DFT results

Crystal & Space group & Case & Functional & Remark & Result & experimental value \\
\hline
I$_2$S$_2$Zr & C2/m & - & HISS+SOC & - & calculated bandgap energy 2.42 eV & - \\
Cs$_2$SrSn$_2$Se$_4$ (cesium strontium tin selenide) & C2/m & - & HSE06 & - & calculated bandgap energy 1.22 eV & - \\
As$_2$Mo$_3$P$_6$W & Cm & point defect Sn$_{P}$ (site 2 of 6), 1 in 18 & SOGGA & doubtful: it includes the strain energy of another functional's geometry & substitution energy 2.26 eV & - \\
Pb$_2$TiNbO$_6$ (lead titanium niobium oxide) & Fm$\bar{3}$m & point defect Bi$_{Pb}$, 1 in 8 & r2SCAN+SOC & - & substitution energy 1.46 eV & - \\
CaTi$_2$InGa$_3$ intermetallic & Fmm2 & - & PET-OMat-S (machine-learned potential) & - & transverse wave speed c$_T$ in a polycrystalline solid 2.684 km s⁻¹; Debye temperature Θ$_D$ from the average sound velocity 331.6 K & - \\
Hf2InB2 & Cmmm & (110) surface, 6.1 Å film & PBEsol & - & electronic density of states near the Fermi level (within about 0.2 eV) 0.496 states/eV per atom & - \\
MgCuP (magnesium copper phosphide) & P6$_3$mc & - & r2SCAN+D3(BJ)-ATM & - & calculated minimum direct band gap 1.007 eV & - \\
CsMg$_2$Zn$_2$As$_3$ (cesium magnesium zinc arsenide) & P$\bar{4}$m2 & neutral point defect V$_{Cs}$, 32-atom cell, from the pure elements & LDA & doubtful: it includes the strain energy of another functional's geometry & E$_f$ 2.91 eV & - \\
Hf2Pd2Te7Cl & P-3m1 & middle pair & PBEsol+DMFT & - & highest long-lived on-site d-electron moment in the paramagnetic (PM) phase 0.245 Bohr magnetons; largest unscreened (instantaneous) d-shell local moment 0.870 Bohr magnetons & - \\
YRuSi (yttrium ruthenium silicide) & P4/nmm & - & HISS & - & electronic density of states near the Fermi level (within about 0.4 eV) 0.453 states/eV per atom & - \\
europium dihydride (010) surface & Pnma & 7.3 Å film & mBEEF & - & VBM depth below vacuum 1.97 eV & - \\
PtNi$_2$Ge$_4$ (platinum nickel germanide) & R$\bar{3}$m & (0001) face, 16.9 Å film & r²SCAN & - & surface energy σ 1.23 J/m^2 & - \\
Mg5Pd4In4 & P-1 & neutral Mg-on-In antisite, 26-atom cell & HSE06 & doubtful & electronic density of states near the Fermi level (within about 0.4 eV) 0.223 states/eV per atom & - \\
ZrPt$_7$Ge$_2$ (zirconium platinum germanide) & Fmmm & point defect Fe$_{Pt}$ (10-fold site), 1 in 21 & r2SCAN+rVV10 & doubtful: it includes the strain energy of another functional's geometry & substitution energy 1.16 eV & - \\
Fe$_6$Co$_2$Pt intermetallic & Immm & - & EAM (force field) & - & bulk modulus B$_0$ 207 GPa & - \\
MgNbOsGa intermetallic & F$\bar{4}$3m & (110) face, 19.9 Å film & HISS+SOC & - & work function Φ 4.35 eV & - \\
Pd$_4$Ge (palladium germanide) & Cmmm & (100) face, 4.0 Å film & PBEsol & doubtful & electronic density of states near the Fermi level (within about 0.2 eV) 0.733 states/eV per atom & - \\
KNa$_2$GaH$_6$ (potassium sodium gallium hydride) & Fm$\bar{3}$m & - & LDA & - & calculated bandgap energy 0.69 eV & - \\
RhAg$_7$ intermetallic & Fm$\bar{3}$m & neutral point defect Ag$_{Rh}$, 32-atom cell, Ag-rich & r²SCAN & - & E$_f$ -0.08 eV & - \\
W2V2S7Se & P3m1 & neutral V-on-W antisite (site 2 of 2), 36-atom cell, from the pure elements & PBEsol & doubtful: it includes the strain energy of another functional's geometry & E$_f$ -0.13 eV & - \\
CaIrAl6 & P4/mmm & - & SevenNet-0 (machine-learned potential) & - & elastic stiffness constant C$_{44}$ 20.55 GPa; maximum zone-centre phonon frequency ω$_{max}$ of the modelled cell 390.7 1/cm; polycrystalline Poisson's ratio ν (Hill average) 0.383; polycrystalline P-wave velocity 5.173 km s⁻¹; transverse wave speed c$_T$ in a polycrystalline solid 2.251 km s⁻¹; Debye temperature Θ$_D$ from the average sound velocity 281.0 K & - \\
Sr$_2$Ca$_4$La intermetallic & P3m1 & - & HISS & - & electronic density of states near the Fermi level (within about 0.2 eV) 1.058 states/eV per atom & - \\
LaRh$_3$In$_4$ intermetallic & Im$\bar{3}$m & - & BEEF-vdW & doubtful: the cell and its end members may not have kept one structure & alloy formation enthalpy from the Pm$\bar{3}$m parent compounds RhIn and LaIn 461.5 meV per atom & - \\
GeNi$_5$S$_2$ & I4/mmm & point defect O$_{S}$, 1 in 8 & r2SCAN+rVV10 & - & spin polarization near the Fermi level 2.51 %; largest local magnetic moment (spin contribution) 0.478 Bohr magnetons & - \\
MgCdZnO$_3$ (magnesium cadmium zinc oxide) & P2/m & point defect Ga$_{Zn}$ (site 2 of 2), 12.5% Ga & PBEsol & - & calculated largest eigenvalue gap in the neighborhood of the Fermi level 0.417 eV; calculated highest occupied to lowest unoccupied eigenvalue gap 0.000 eV & - \\
Ga6N3P2As & Pm & neutral N vacancy (site 1 of 3), 24-atom cell, from the pure elements & PBEsol & - & E$_f$ 2.13 eV & - \\
Mg$_2$AlGaS$_5$ (magnesium aluminum gallium sulfide) & C2/m & - & rev-vdW-DF2 & - & atomic volume 20.0 Å³ per atom & - \\
3R-gallium monoselenide & - & point defect Zn$_{Se}$ (site 2 of 2), 1 in 14 & r2SCAN+D3(BJ) & - & total spin moment m$_s$ of the cell 2 Bohr magnetons; largest local magnetic moment (spin contribution) 0.218 Bohr magnetons & - \\
Al$_6$AsP$_5$ & R3 & - & WC & doubtful & refractive index n (λ = 193 nm) 1.216 & - \\
RhAgAuZn$_3$ intermetallic & I4/mmm & - & HSE03 & - & calculated bandgap energy 0.00 eV & - \\
Fe$_6$Ge$_2$Si (10$\bar{1}$0) surface & P$\bar{6}$2m & 22.3 Å film & r²SCAN & - & work function Φ 4.64 eV & - \\
zinc monosulfide & Cm & point defect Si$_{Zn}$ (site 2 of 5), 1 in 15 & PBEsol & doubtful: this method may have relaxed the cell to another structure than the given one & calculated largest eigenvalue gap in the neighborhood of the Fermi level 1.024 eV; calculated highest occupied to lowest unoccupied eigenvalue gap 0.982 eV & undoped ZnS (sphalerite, F-43m): band gap = 3.6 eV (at Γ) \\